Calculated properties

We ran DFT-r2SCAN on the Co1 Fe3 Nb2 (21-30) surface in #194 and found that its work function is 4.18 eV. We ran DFT-r2SCAN on the (20-21) surface of Hf2Ta2Al3 in P6/mmm and found that its work function is 3.90 eV. When the (0001) surface of Sc3Zr2Sb3 in P63/mcm is calculated with r²SCAN+rVV10, the work function is 3.08 eV. We ran DFT-r2SCAN on the (30-31) surface of DyZn5 in P6/mmm and found that its work function is 3.92 eV. When the C1 Ti2 (111) surface in #227 is calculated with DFT-r2SCAN, the work function is 4.59 eV. We ran DFT-r2SCAN on the Ag4 Mg3 (110) surface in #139 and found that its work function is 4.14 eV. When the (110) surface of B2 ScCd in Pm-3m is calculated with DFT-r2SCAN, the work function is 3.96 eV. We ran DFT-r2SCAN on the Ge8 Ni7 Pd1 (20-1) surface in #2 (NSP calculation) and found that its work function is 4.77 eV. When a (211)-oriented surface of Heusler ErCu2In is calculated with DFT-r2SCAN, the work function is 3.77 eV. When the Ni3 Pd4 (0001) surface in #166 is calculated with DFT-r2SCAN, the work function is 4.64 eV. When the B1 Fe1 Si1 (150) surface in #63 is calculated with DFT-r2SCAN, the work function is 4.72 eV. We ran DFT-r2SCAN on the Al2 La1 Si2 (10-11) surface in #164 and found that its work function is 3.37 eV. When the TiNiSi-type LaPdSn (101) surface is calculated with DFT-r2SCAN, the work function is 2.81 eV. We ran DFT-r2SCAN on the Ca4 Cu1 (10-1) surface in #12 and found that its work function is 2.81 eV. When the Be2 Ta3 (210) surface in #127 is calculated with DFT-r2SCAN, the work function is 4.50 eV. We ran DFT-r2SCAN on the (241) surface of Sc6Zr2N in C2/c and found that its work function is 3.43 eV. When the (110) surface of Th4Ni2C5 in Pmmm (no spin) is calculated with DFT-r2SCAN, the work function is 2.73 eV. We ran DFT-r2SCAN on the Bi2 Mg1 Sn2 (010) surface in #36 and found that its work function is 3.93 eV. We ran DFT-r2SCAN on the (01-15) surface of PbTiS2 in R-3m and found that its work function is 4.47 eV. When the (10-11) surface of ScMn6Ge6 in P6/mmm is calculated with DFT-r2SCAN, the work function is 4.57 eV. We ran DFT-PBEsol on the Ag1 Sr3 Zn1 (101) surface in #11 and found that its work function is 2.47 eV. When the beta-MoB (150) surface is calculated with r²SCAN+rVV10, the work function is 4.72 eV. We ran DFT-r2SCAN on the Au1 Co1 O2 (10-10) surface in #194 (NSP calculation) and found that its work function is 4.89 eV. We ran r²SCAN+rVV10 on the (11-20) surface of Ba3ScTe5 in P63/mcm and found that its work function is 2.82 eV.